{"compound": "N occupying the oxygen site in underdense a-InGaZnO4 (ρ = 5.53 g cm⁻³)", "system": "O site, original bond lengths Zn–O 2.07 Å, In–O 2.09 Å, In–O 2.15 Å, Zn–O 2.17 Å", "method": "HSE06 (relaxed in HSE06)", "remark": "a learned potential made the glass; not checked against measurements, and a related check on crystals missed; one site in one model", "energy of the oxygen vacancy filling reaction with half a molecule of N2 (defect charge 0 unfilled and -1 filled, Fermi level at the conduction band minimum, negative if favoured) [eV]": 0.78, "energy of the oxygen vacancy filling reaction with half a molecule of N2 (defect charge +2 unfilled and -1 filled, Fermi level at the conduction band minimum, negative if favoured) [eV]": 0.42}
{"compound": "α-quartz SiO2", "space_group": "P3221", "system": "interstitial H next to interstitial O, charge +1", "method": "r2SCAN", "Bader charge of one O atom 4.0 Å from the defect center [e]": -1.60}